Q: What does r²SCAN give for CoSbS (cobalt sulfoantimonide) in P2₁3?
A: The magnetization M is 0.0 Bohr magnetons per atom.

Q: What does r²SCAN give for Cs₄Au₇Sn₂ in R-3m?
A: The magnetization M is 0.0 Bohr magnetons per atom.

Q: What does r²SCAN give for LiInGe2O6 in C2/c?
A: The magnetization M is 0.0 Bohr magnetons per atom.

Q: What does r²SCAN give for Hg₂CdTe₂Se in P3m1?
A: The magnetization M is 0.0 Bohr magnetons per atom.

Q: What does r²SCAN give for YPaTc₂ in Fm-3m?
A: The magnetization M is 0.0 Bohr magnetons per atom.

Task: estimate the vdW-DF-cx result for RhCu2 in P-3m1.
Answer: magnetization M 0.0 Bohr magnetons per atom

Q: What does r²SCAN give for RbMnO₂ in P-1?
A: The magnetization M is 0.0 Bohr magnetons per atom.

Q: What does r²SCAN give for CaCu5-type ThNi₅?
A: The magnetization M is 0.2 Bohr magnetons per atom.

Q: What does r²SCAN+rVV10 give for Zr₃TiO₈ in I-42m?
A: The magnetization M is 0.0 Bohr magnetons per atom.

Q: What does GGA-PBEsol give for MnP-type palladium monosilicide in Pnma?
A: The magnetization M is 0.0 Bohr magnetons per atom.

Task: estimate the r²SCAN result for Ti4N in Pmna.
Answer: magnetization M 0.0 Bohr magnetons per atom

Q: What does r²SCAN+rVV10 give for K₂Ag₂SnTe₄ in Fmm2?
A: The magnetization M is 0.0 Bohr magnetons per atom.

Q: What does r²SCAN give for Mn₃Sn₂Ge in P6/mmm?
A: The magnetization M is 1.3 Bohr magnetons per atom.

Task: estimate the r²SCAN result for cubic perovskite barium titanium oxide.
Answer: magnetization M 0.0 Bohr magnetons per atom

Task: estimate the r²SCAN result for BaCu₇Ga₆ in Ibam.
Answer: magnetization M 0.0 Bohr magnetons per atom

Task: estimate the r²SCANh result for Be₂Ge₂AsP₃ in C2.
Answer: magnetization M 0.0 Bohr magnetons per atom

Task: estimate the HSEsol result for Ag8In8Te7Se8Cl in C2.
Answer: magnetization M 0.0 Bohr magnetons per atom

Q: What does r²SCAN+rVV10 give for Sr5Al2F16 in Ccce?
A: The magnetization M is 0.0 Bohr magnetons per atom.

Q: What does r²SCAN+rVV10 give for Tl6SnBr8 in R-3?
A: The magnetization M is 0.0 Bohr magnetons per atom.

Q: What does r²SCAN give for NiGaSi in F-43m?
A: The magnetization M is 0.0 Bohr magnetons per atom.

Q: What does r²SCAN+U give for zinc-blende strontia in F-43m?
A: The magnetization M is 0.0 Bohr magnetons per atom.

Task: estimate the r²SCAN result for TiV₃Ga₂C₂ in P3m1.
Answer: magnetization M 0.0 Bohr magnetons per atom

Task: estimate the r²SCAN result for Nd₂Au₅Zn₅ in Pmmm (remark: 4f moments left out).
Answer: magnetization M 0.0 Bohr magnetons per atom

Task: estimate the r²SCAN result for InRh2S4 in Fd-3m.
Answer: magnetization M 0.0 Bohr magnetons per atom